Computed values

Q: What does BEEF-vdW give for Al2GaPdLa (space group Imm2) (remark: doubtful: it includes the strain energy of another functional's geometry)?
A: The formation energy is -0.7 eV/atom.

Q: What does OFR2 give for AuY2 (space group Pnma) (remark: doubtful: it includes the strain energy of another functional's geometry)?
A: The formation energy is -0.7 eV/atom.

Task: estimate the DFT-LDA result for AlTiLaGe2 (space group I-4m2) (remark: doubtful: it includes the strain energy of another functional's geometry).
Answer: formation energy -0.7 eV/atom

Q: What does PET-OMAD-S (machine-learned potential) give for W4Ti3HfAs8 (space group Cm)?
A: The formation energy is -0.5 eV/atom.

Task: estimate the r2SCAN+D3(BJ) result for WMo2TaS8 (space group Imm2).
Answer: formation energy -1.1 eV/atom

Task: estimate the DFT (PBEsol) result for Al3RhRu2 (space group P4/mmm).
Answer: formation energy -0.8 eV/atom

Task: estimate the r2SCAN+SOC result for PtTaSe3Te (space group Cm) (remark: doubtful: it includes the strain energy of another functional's geometry).
Answer: formation energy -0.5 eV/atom

Q: What does vdW-DF2 give for Ni2Co5 (space group C2/m) (remark: doubtful: it includes the strain energy of another functional's geometry)?
A: The formation energy is 0.1 eV/atom.

Q: What does hybrid DFT (HSE06) give for Pd2NiCoZr2Ge3 (space group Amm2)?
A: The formation energy is -0.6 eV/atom.

Q: What does DFT (PBEsol) give for Zr6NO2 (space group Pnnm)?
A: The formation energy is -1.7 eV/atom.

Task: estimate the PET-MAD-S 1.6 (machine-learned potential) result for InAu4Cu4 (space group Cm).
Answer: formation energy 0.0 eV/atom

Q: What does DFT (r2SCAN) give for Au2PdCo3Y6C3 (space group C2/m)?
A: The formation energy is -0.6 eV/atom.

Q: What does DFT (PBEsol) give for Cu2GeSe2Te (space group Imm2)?
A: The formation energy is -0.2 eV/atom.

Q: What does SevenNet-l3i5 (machine-learned potential) give for CaSb2O4 (space group C2/m) (remark: doubtful: it relaxed to a cell whose proportions differ from the given one's by over 8%)?
A: The formation energy is -1.8 eV/atom.

Task: estimate the hybrid DFT (HSE06) result for FeNbP (space group Pnma).
Answer: formation energy -0.6 eV/atom

Q: What does DFT (PBEsol) give for Ta3Zr2C5 (space group I4/mmm)?
A: The formation energy is -0.8 eV/atom.